Computed values

formula, space group, system, functional, remark, total magnetic moment per cell [Bohr magnetons], largest atomic spin magnetic moment [Bohr magnetons]
Ge3Si3N8, R3, "neutral Ge vacancy, 28-atom cell", DFT (PBE), -, 4, 0.790
ScGeBi3Te7, P3m1, "neutral Bi vacancy (site 2 of 3), 36-atom cell", DFT-LDA, "doubtful: the moment doesn't fit the electron count, so bands are partly filled on this k-mesh", 0.763, 0.154
HfSn₃O₈, No. 47, "P-on-O substitution (site 3 of 4), 1 out of 16", revPBE, -, 1, 0.540
aluminum nitride, No. 160, "Pb-on-Al substitution, +2.25% biaxial strain in the (111) plane, 1/16 doping", PBEsol+D3, -, 0.969, 0.186
tetragonal WO3, P4/ncc, "neutral O vacancy (next to 2 W), 32-atom cell", DFT (PBEsol), doubtful, 0.366, 0.032
ordered Ge₀.₅Si₂.₅N₄, No. 82, "neutral Si vacancy (site 2 of 2), periodic cell with 28 atoms", PBEsol+D3, -, 4, 0.524
ordered PbHf₀.₅Ti₀.₅O₃, No. 107, "Bi-on-Pb substitution, dopant: Bi, 12.5%", optB86b-vdW, "doubtful: the moment doesn't fit the electron count, so bands are partly filled on this k-mesh", 0.703, 0.269
CaCrF₄, No. 140, "H-on-F substitution, 1 out of 16", DFT (PBEsol), -, 16, 3.436
ordered In₀.₂₅Ga₀.₇₅Te₀.₂₅Se₀.₇₅, No. 1, "Ge-on-Ga substitution (site 5 of 6), 1 out of 12", rVV10, doubtful, 0.000, 0.000
silicon carbide, No. 156, "N-on-C substitution (site 4 of 5), 1 out of 20", DFT (PBEsol), doubtful, 0.109, 0.005
MgO, R-3m, "P substituting for O, under -2.4% of biaxial strain in the (111) plane, 1 in 16", DFT (PBE), -, 1, 0.306
bismuth chromite, No. 155, "neutral Bi vacancy, periodic cell with 30 atoms", DFT (PBE), -, 15, 2.846
Mg₂BeCd₂Te₅, No. 160, "As-on-Te substitution (site 2 of 5), dopant: As, 6.67%", DFT (PBE), doubtful, 0.151, 0.025
antifluorite sodium selenide, -, "Sr-on-Na substitution, 1 out of 32", DFT (PBE), "doubtful: the moment doesn't fit the electron count, so bands are partly filled on this k-mesh", 0.742, 0.008
Hf3SSe5, P3m1, "As substituting for Se (site 4 of 5), 5% As", DFT-LDA, doubtful, 0.258, 0.055
indium(III) oxide, No. 61, "neutral In vacancy (site 1 of 2), periodic cell with 40 atoms", DFT (r2SCAN), -, 3, 0.778
PbGeC₂, No. 115, "neutral H interstitial defect, periodic cell with 32 atoms", DFT (PBEsol), "doubtful: the moment doesn't fit the electron count, so bands are partly filled on this k-mesh", 0.892, 0.065
Al₂B₃N₅, No. 8, "neutral N vacancy (site 5 of 5), periodic cell with 30 atoms", r²SCAN+rVV10, -, 1, 0.141
alumotantite (aluminum tantalate), -, "neutral Al vacancy, periodic cell with 48 atoms", DFT (PBEsol), -, 3, 0.291
Cd₅HgS₅Se, No. 157, "neutral Cd vacancy (next to 4 S), periodic cell with 36 atoms", DFT (r2SCAN), "doubtful: the moment doesn't fit the electron count, so bands are partly filled on this k-mesh", 1.25, 0.168
ordered Cs₀.₅Rb₀.₅Ag₂I₃, No. 38, "Te-on-I substitution (site 4 of 4), dopant: Te, 16.7%", DFT (PBEsol), -, 1, 0.336
wurtzite boron phosphide, No. 186, "neutral Cu interstitial defect, periodic cell with 36 atoms", PBE+D3(BJ), doubtful, 0.259, 0.012
3R-silver gallium oxide, -, "N-on-O substitution, 1 out of 14", DFT (r2SCAN), "doubtful: the moment doesn't fit the electron count, so bands are partly filled on this k-mesh", 0.778, 0.128
KAg₂SbS₄, No. 121, "Cd-on-Ag substitution, 1 out of 8", DFT (PBE), doubtful, 0.179, 0.006
InAlO₃, No. 148, "N-on-O substitution, 1 out of 24", DFT (PBEsol), -, 0.999, 0.494
chalcopyrite MgSiN2, I-42d, "neutral Si-on-N antisite, 32-atom cell", DFT (PBEsol), -, 1, 0.227
In2AlPAs2, Cm, "Fe substituting for Al, 25% Fe", DFT (PBEsol), "doubtful: the moment doesn't fit the electron count, so bands are partly filled on this k-mesh", 4.471, 3.107
KMgP, Cmme, "Ca substituting for K, under -4.5% of biaxial strain in the (110) plane (on the ordered crystal's own axes), 1 in 8", DFT-LDA, doubtful, 0.214, 0.026
BTO, No. 35, "H-on-O substitution (6-fold site), +2.4% biaxial strain in the (110) plane, 1/18 doping", DFT (PBE), doubtful, 0.187, 0.024
CdPtF6, R-3, "neutral Pt vacancy, 32-atom cell", DFT (PBE), -, 4, 0.309
LiInTi₂O₆, No. 146, "neutral In vacancy, periodic cell with 40 atoms", DFT (PBEsol), -, 3, 0.373
matlockite-type BaFCl, No. 129, "O-on-F substitution, dopant: O, 12.5%", DFT (r2SCAN), -, 0.999, 0.712